Crystal	Space group	System	Theory	Remark	Result
tetragonal Al₄CoFe₃Mn₄	I4mm, #107	-	N12	-	E_form -0.4 eV per atom
cubic scandium oxide	Ia-3, #206	Br_{O}, 1 out of 24	r2SCAN	-	ΔE_sub 6.6 eV
Cd2ZnSe3	Imm2	Cu substituting for Cd, 1 in 10	r2SCAN+SOC	doubtful: it includes the strain energy of another functional's geometry	ΔE_sub 1.7 eV
rhombohedral GaRh₄Sc₃	R-3m, #166	Pt_{Rh} (8-fold site), 1 out of 16	PBEsol	-	density of states N(E) averaged over approximately EF ± 0.4 eV 0.409 states/eV per atom
HfPdGe	P63mc	Sn substituting for Ge, 1 in 12	r2SCAN	-	density of states N(E) averaged over approximately EF ± 0.4 eV 0.238 states/eV per atom
rhombohedral TlRuF₆(11-20)	R-3m, #166	d_slab = 11.6 Å	PBEsol	-	surface energy γ 0.1 J m⁻²
cubic InAgFr₂Cl₆	Fm-3m, #225	-	HSE06	-	calculated largest energy gap near the Fermi level 2.613 eV; calculated HOMO-LUMO gap 2.613 eV
MgCdZn2Te4	Amm2	Ga substituting for Zn, 1 in 8	PBEsol	-	ΔE_sub 0.9 eV
orthorhombic Ni₂AsPO₈	Imm2, #44	-	TPSS	-	max. atomic spin moment ms 0.894 μ_B
rhombohedral Pt₂CoRh	R-3m, #166	-	PBEsol	without LO-TO splitting	highest Γ-point phonon frequency 259 1/cm
Na2PtTe2	Cmc21	neutral Te vacancy (7-fold site), 30-atom cell	r2SCAN	-	largest displacement magnitude among host-lattice atoms 0.208 Å
orthorhombic ordered InP₀.₅As₀.₅(100)	Pca2₁, #29	d_slab = 3.6 Å	HSEsol	-	conduction band minimum below the vacuum level 3.5 eV